First-principles data

The (010) surface of Au4ZnGe (Fddd) (4.5 Å film) was studied in r2SCAN (remark: doubtful: it includes the strain energy of another functional's geometry), where its surface energy equals 0.79 J/m².

Within HSE06, the (100) surface of WMo (P4/nmm) (8.9 Å film) (remark: doubtful: it includes the strain energy of another functional's geometry) is found to have a surface energy of 3.56 J/m².

Within r2SCAN, the (110) surface of LaAu2 (Imma) (7.8 Å film) is found to have a surface energy of 1.02 J/m².

Within r2SCAN+SOC, the (0001) surface plane of Al1 Mg2 Pd1 (P63/mmc, no. 194) (17.2 Å film) (remark: doubtful: it includes the strain energy of another functional's geometry) is found to have a surface energy of 0.84 J/m².

Within HISS, the (10-10) surface plane of Al3 Sc3 Si2 Zn1 (P-62m, no. 189) (11.6 Å film) (remark: doubtful: it includes the strain energy of another functional's geometry) is found to have a surface energy of 1.31 J/m².

The (101) surface plane of Ga1 Si1 Zr4 (P4/mcc, no. 124) (8.3 Å film) was studied in SevenNet-0 (machine-learned potential), where its surface energy equals 1.69 J/m².

Within r2SCAN+D3(BJ), the (100) surface of PdAl3 (Pnma) (6.7 Å film) is found to have a surface energy of 1.41 J/m².

The (100) surface plane of Ag1 Al2 Si1 Sr1 (Imm2, no. 44) (6.3 Å film) was studied in PET-OMat-S (machine-learned potential), where its surface energy equals 0.86 J/m².

The (100) surface of IrRhNi2 (I-4m2) (7.2 Å film) was studied in r2SCAN, where its surface energy equals 2.75 J/m².

The (010) surface plane of Ag2 Ra1 S4 Sn1 (I222, no. 23) (10.8 Å film) was studied in HSE12s (remark: doubtful: it includes the strain energy of another functional's geometry), where its surface energy equals 0.23 J/m².

The (11-20) surface of TaNbInC (P-6m2) (6.3 Å film) was studied in PET-OMat-S (machine-learned potential), where its surface energy equals 2.17 J/m².

Within r2SCAN, the (010) surface plane of Al1 B2 Co1 Mn1 (Amm2, no. 38) (8.7 Å film) is found to have a surface energy of 3.13 J/m².

Within LDA, the (11-20) surface of Cd2Zn2S3Se (R3m) (6.0 Å film) (remark: doubtful: it includes the strain energy of another functional's geometry) is found to have a surface energy of 0.63 J/m².

The (100) surface plane of Al3 As2 Sb1 (Pmn21, no. 31) (12.4 Å film) was studied in r2SCAN, where its surface energy equals 0.72 J/m².

Within HSE06, the (110) surface plane of N5 Zr6 (C2/m, no. 12) (4.6 Å film) (remark: doubtful: it includes the strain energy of another functional's geometry) is found to have a surface energy of 2.28 J/m².

Within PET-OMat-S (machine-learned potential), the (100) surface plane of Hf2 Pd1 Si2 (C2/m, no. 12) (17.9 Å film) is found to have a surface energy of 1.87 J/m².

The (010) surface plane of Au1 Ba1 Sb1 Te3 (P21/m, no. 11) (8.9 Å film) was studied in vdW-DF2 (remark: doubtful: it includes the strain energy of another functional's geometry), where its surface energy equals 0.22 J/m².

The (001) surface of Sc3BiTe2 (Immm) (18.6 Å film) was studied in vdW-DF3-opt2, where its surface energy equals 0.87 J/m².

The (110) surface plane of Ga1 Ir2 W1 (P4/mmm, no. 123) (8.0 Å film) was studied in HSE06 (remark: doubtful: it includes the strain energy of another functional's geometry), where its surface energy equals 2.87 J/m².

The (001) surface plane of LiInSi2O6 pyroxene (5.1 Å film) was studied in PBEsol, where its surface energy equals 1.30 J/m².

Within PBEsol, the (010) surface plane of Cd1 Se6 Sn5 (C2/m, no. 12) (12.5 Å film) is found to have a surface energy of 0.33 J/m².

The (100) surface of CdZn3O4 (I-42m) (4.7 Å film) was studied in PBEsol, where its surface energy equals 1.86 J/m².

The (110) surface plane of Hf1 N5 Nb1 Zr3 (I4mm, no. 107) (9.0 Å film) was studied in r2SCAN (remark: doubtful: the cells may differ in a second way, such as a distortion that only some of them made, so their differences needn't come from the stated change), where its surface energy equals 1.47 J/m².

Within r2SCAN+SOC, the (010) surface plane of Pd11 V1 (Cmmm, no. 65) (5.8 Å film) (remark: doubtful: it includes the strain energy of another functional's geometry) is found to have a surface energy of 1.67 J/m².

The (110) surface plane of Cu1 Hf1 Ti1 (I4mm, no. 107) (6.4 Å film) was studied in PET-OMat-S (machine-learned potential), where its surface energy equals 1.81 J/m².

Within HSE06, the (11-20) surface plane of Ag1 Al4 Cu1 (P3m1, no. 156) (4.2 Å film) (remark: doubtful: it includes the strain energy of another functional's geometry) is found to have a surface energy of 1.02 J/m².

Within HSEsol, the (100) surface plane of Ga2 Sc3 Zn7 (C2/m, no. 12) (8.5 Å film) (remark: doubtful: it includes the strain energy of another functional's geometry) is found to have a surface energy of 1.21 J/m².

Within MACE-MPA-0 (machine-learned potential), the (100) surface plane of Al1 Mg4 Pd1 (I422, no. 97) (16.8 Å film) is found to have a surface energy of 0.86 J/m².

Within HSE06, the (001) surface plane of Au1 P1 Sr1 (P213, no. 198) (6.5 Å film) is found to have a surface energy of 0.75 J/m².

The (10-10) surface plane of Pt3 Te2 (R32, no. 155) (7.8 Å film) was studied in r2SCAN+SOC (remark: doubtful: it includes the strain energy of another functional's geometry), where its surface energy equals 0.65 J/m².

The (11-20) surface plane of Rb1 Sc1 Te2 (P63/mmc, no. 194) (6.4 Å film) was studied in r2SCAN+D3(BJ), where its surface energy equals 0.54 J/m².

The (110) surface plane of Rh3 V2 (Immm, no. 71) (8.6 Å film) was studied in PBEsol, where its surface energy equals 2.44 J/m².